DFT results

When PrAlO3 [R-3c] is calculated with r²SCANh (remark: 4f levels left out), the calculated band gap E_g is 5.31 eV.